{"compound": "low-density a-InGaZnO4 (ρ = 5.24 g/cm³)", "system": "O atom (bonded to 1 Ga and 2 Zn; 3.21 Å from the defect) at an O vacancy (charge 0; the missing O was bonded to 2 Ga and 1 Zn; nearest metals Ga at 1.6 Å, Ga at 1.7 Å, Zn at 2.6 Å, Ga at 3.3 Å and Zn at 3.5 Å)", "method": "HSE06 on r²SCAN geometries", "remark": "such values missed their lab check; a learned potential made the glass", "quadrupole coupling C_Q of ¹⁷O [MHz]": 4.68}
{"compound": "In-Ga-Zn oxide (amorphous, 3:1:1 metal atomic ratio)", "system": "O atom (bonded to 1 In and 2 Ga; 2.94 Å from the defect) at an O vacancy holding one H (charge +1; as H on metal; the missing O was bonded to 3 In; nearest metals In at 2.0 Å, In at 2.1 Å, In at 2.2 Å, In at 3.2 Å and Ga at 3.6 Å)", "method": "LAK on r²SCAN geometries", "remark": "such values missed their lab check; a learned potential made the glass", "quadrupole coupling C_Q of ¹⁷O [MHz]": 4.01}
{"compound": "In-Ga-Zn oxide (amorphous, 2:1:1 metal atomic ratio)", "system": "O atom (bonded to 3 In and 1 Ga; 3.50 Å from the defect) at an O vacancy (charge +2; the missing O was bonded to 2 In and 2 Zn; nearest metals Zn at 2.2 Å, Zn at 2.4 Å, In at 2.5 Å, In at 2.7 Å and Ga at 2.9 Å)", "method": "r2SCAN", "remark": "such values missed their lab check; a learned potential made the glass; includes a lasting rearrangement of the glass", "quadrupole coupling C_Q of ¹⁷O [MHz]": 2.27, "field-gradient asymmetry η": 0.80}
{"compound": "amorphous indium gallium oxide with an atomic In:Ga ratio of 2:1", "system": "O atom (bonded to 3 In; 3.78 Å from the defect) at interstitial H (charge -1; as a hydroxyl; nearest metals Ga at 2.4 Å, In at 2.4 Å, Ga at 2.4 Å, In at 2.7 Å and Ga at 2.7 Å)", "method": "HSE06 on r²SCAN geometries", "remark": "such values missed their lab check; a learned potential made the glass; the structure isn't a minimum in HSE06; metals trap two of the electrons, and in HSE06 such forms are almost never as stable as charge +1", "quadrupole coupling C_Q of ¹⁷O [MHz]": 5.30}
{"compound": "amorphous In-Ga-Zn oxide (In:Ga:Zn = 1:4:1)", "system": "O atom (bonded to 2 In and 2 Ga; to 1 In and 2 Ga without the defect; 2.21 Å from the defect) at an O vacancy (charge 0; the missing O was bonded to 1 In and 2 Ga; nearest metals Ga at 1.3 Å, Ga at 1.6 Å, In at 2.2 Å, In at 3.4 Å and Ga at 3.4 Å)", "method": "r2SCAN", "remark": "such values missed their lab check; a learned potential made the glass", "quadrupole coupling C_Q of ¹⁷O [MHz]": -3.72, "field-gradient asymmetry η": 0.73}
{"compound": "In-Ga-Zn oxide (amorphous, 3:1:2 metal atomic ratio)", "system": "O atom (bonded to 3 In and 1 Zn; 2.78 Å from the defect) at interstitial H (charge -1; as a hydroxyl; nearest metals In at 2.3 Å, In at 2.4 Å, In at 2.4 Å, In at 2.8 Å and In at 2.9 Å)", "method": "r2SCAN", "remark": "such values missed their lab check; a learned potential made the glass; it may ionize in a larger cell; metals trap two of the electrons, and in HSE06 such forms are almost never as stable as charge +1", "quadrupole coupling C_Q of ¹⁷O [MHz]": -2.46, "field-gradient asymmetry η": 0.63}
{"compound": "In-Ga-Zn oxide (amorphous, 5:1:6 metal atomic ratio)", "system": "O atom (bonded to 2 In and 2 Zn; 3.86 Å from the defect) at an O vacancy holding one H (charge -1; as H on metal; the missing O was bonded to 1 In, 1 Ga and 1 Zn; nearest metals Ga at 1.6 Å, In at 2.2 Å, Zn at 2.9 Å, In at 3.3 Å and In at 3.5 Å)", "method": "HSE06 on r²SCAN geometries", "remark": "such values missed their lab check; a learned potential made the glass; it may ionize in a larger cell; metals trap two of the electrons, and in HSE06 such forms are almost never as stable as charge +1", "quadrupole coupling C_Q of ¹⁷O [MHz]": 5.01}
{"compound": "amorphous gallium zinc oxide with an atomic Ga:Zn ratio of 5:1", "system": "O atom (bonded to 3 Ga; 2.87 Å from the defect) at an O vacancy (charge 0; the missing O was bonded to 2 Ga and 2 Zn; nearest metals Ga at 1.5 Å, Ga at 1.7 Å, Zn at 2.5 Å, Zn at 2.6 Å and Ga at 3.3 Å)", "method": "HSE06 on r²SCAN geometries", "remark": "such values missed their lab check; a learned potential made the glass", "quadrupole coupling C_Q of ¹⁷O [MHz]": 4.13}
{"compound": "amorphous In-Ga-Zn oxide (In:Ga:Zn = 1:3:2)", "system": "O atom (bonded to 1 In and 2 Zn at 1.87 to 2.09 Å), defect-free, quenched sample 5", "method": "r2SCAN", "remark": "such values missed their lab check; a learned potential made the glass", "quadrupole coupling C_Q of ¹⁷O [MHz]": 4.48, "field-gradient asymmetry η": 0.30}
{"compound": "amorphous indium gallium oxide with an atomic In:Ga ratio of 1:5", "system": "O atom (bonded to 1 In and 2 Ga; 2.49 Å from the defect) at an O vacancy holding two H (charge 0; as two H on metals; the missing O was bonded to 1 In and 3 Ga; nearest metals Ga at 2.1 Å, Ga at 2.1 Å, In at 2.3 Å, Ga at 2.8 Å and In at 3.5 Å)", "method": "LAK on r²SCAN geometries", "remark": "such values missed their lab check; a learned potential made the glass", "quadrupole coupling C_Q of ¹⁷O [MHz]": 3.36}
{"compound": "In-Ga-Zn oxide (amorphous, 2:2:1 metal atomic ratio)", "system": "O atom (bonded to 1 In and 2 Ga at 1.89 to 2.07 Å), defect-free, melt-quenched sample 5", "method": "HSE06 on r²SCAN geometries", "remark": "such values missed their lab check; a learned potential made the glass", "quadrupole coupling C_Q of ¹⁷O [MHz]": 3.61}
{"compound": "Ga2O3 (amorphous)", "system": "O atom (bonded to 3 Ga; 3.14 Å from the defect) at interstitial H (charge -1; as a hydroxyl; nearest metals Ga at 2.5 Å, Ga at 2.5 Å, Ga at 2.6 Å, Ga at 2.7 Å and Ga at 2.7 Å)", "method": "LAK on r²SCAN geometries", "remark": "such values missed their lab check; a learned potential made the glass; metals trap two of the electrons, and in HSE06 such forms are almost never as stable as charge +1; includes a lasting rearrangement of the glass", "quadrupole coupling C_Q of ¹⁷O [MHz]": 3.80}